Simulation summary

| crystal | symmetry | case | functional | remark | result | experiment |
|---|---|---|---|---|---|---|
| trigonal yttrium indium gallium oxide YInGa2O6 | P-3m1 | -3% biaxial strain in the (0001) plane | DFT-PBEsol | - | hole mass (harmonic mean over directions) 1.937 m_e; energy relative to the unstrained cell 18.46 meV/atom; mean in-plane stress, positive in tension -8.620 GPa | - |
| orthorhombic barium strontium zirconium oxide BaSrZr2O6 | Imm2 | at 8 GPa | PET-OMat-S (machine-learned potential) | - | volume 14.0 Å³ per atom | - |
| monoclinic scandium indium aluminum nitride ScInAlN3 | Cm | Cm order with 29% unlike pairs | HSEsol | doubtful: it includes the strain energy of another functional's geometry | energy relative to the Cc order -7.939 meV/atom | - |
| trigonal Cd2Zn2S3Se | P3m1 | +3% biaxial strain in the (0001) plane, other dimensions held | PBE+U | - | computed band gap 0.83 eV | - |
| cubic intermetallic ZrIr4Zn | F-43m | at 1.5 GPa | MACE-MPA-0 (machine-learned potential) | - | volume 16.3 Å³ per atom | - |
| wurtzite ZnS | P63mc | -3% uniaxial strain along [11-20] | HSE06@PBE | - | computed band gap 3.35 eV | unstrained ZnS (2H, P63mc): band gap 3.91 eV (2 K, gap at Gamma) |
| monoclinic manganese silicon nitride | Cm | - | DFT-PBE | - | magnetic moment 0.00 μB per atom | - |
| MoReSn2S8 | P3m1 | -1.5% biaxial strain in the (0001) plane | PBE+D3(BJ) | - | strain normal to the (0001) plane 0.472 % | - |
| orthorhombic NbMoTiVSi4 | Pmm2 | -2.4% biaxial strain in the (010) plane | DFT-r2SCAN | - | density of states within about 0.2 eV of the Fermi level 0.488 states/eV per atom | - |
| trigonal iron nickel oxide FeNi2O3 | P-3m1 | - | vdW-DF-C09 | not the ground state | density of states within about 0.2 eV of the Fermi level 1.033 states/eV per atom; spin polarisation near the Fermi level -36.82 %; largest spin moment on one atom 3.518 μB | - |
| Li4WO4 | I4/m | - | DFT-PBE | - | volume 10.5 Å³ per atom | - |
| lead(II) iodide | - | sheet | DFT-PBE | - | ionization energy 6.38 eV | - |
| rhombohedral intermetallic Au4Li | R-3m | -1% biaxial strain in the (0001) plane | DFT-PBE | - | lattice constant a 2.857 Å; lattice constant c 36.19 Å; density 15.47 g/cm³; mean distance to the nearest neighbour 2.771 Å; shortest distance from Au to its first shell of neighbours 2.714 Å; longest distance from Au to its first shell of neighbours 3.089 Å | - |
| rhombohedral cadmium tin sulfide CdSnS2 | R-3m | - | DFT-PBE | without LO-TO splitting | highest zone-center phonon 235 cm⁻¹ | - |
| trigonal intermetallic TiTa3Co8 | P3m1 | -0.75% uniaxial strain along [0001] | DFT (LDA) | - | volume 11.7 Å³ per atom | - |
| LaSc2S4I | P4/mmm | - | DFT-r2SCAN | - | hole mass (harmonic mean over directions) 0.623 m_e; shear modulus (Hill average) 15.98 GPa; Young's modulus (Hill average) 43.62 GPa; elastic constant C11 89.30 GPa; elastic constant C12 56.40 GPa | - |
| Sc3InN4 | C2/m | -1% biaxial strain in the (001) plane | DFT-PBE | - | computed smallest direct gap 1.475 eV | - |
| rhombohedral intermetallic Ni3Cu3In2 | R3m | at 3 GPa | DFT (LDA) | - | density of states within about 0.2 eV of the Fermi level 0.508 states/eV per atom | - |
| YCd3 | Fm-3m | - | DFT-r2SCAN | - | lowest optical phonon at the zone centre (negative if imaginary) 96.01 cm⁻¹ | - |
| MgLa6In | P4/mmm | - | DFT-PBEsol | - | density of states within about 0.2 eV of the Fermi level 1.312 states/eV per atom | - |
| trigonal tungsten hafnium sulfide WHfS4 | P3m1 | - | rev-vdW-DF2 | - | volume 20.0 Å³ per atom | - |
| monoclinic hafnium titanium chloride HfTiCl8 | P2 | - | PET-MAD-S 1.6+D3(BJ) (machine-learned potential) | - | lowest optical phonon at the zone centre (negative if imaginary) 43.51 cm⁻¹ | - |
| TaTeSe | - | sheet, +2.4% uniaxial strain in its plane, at right angles to a shortest lattice vector, other dimensions held | DFT-r2SCAN | - | work function 5.21 eV | - |
| L12 TiCo3 | Pm-3m | - | DFT-PBE | doubtful | spin polarisation near the Fermi level -64.84 % | - |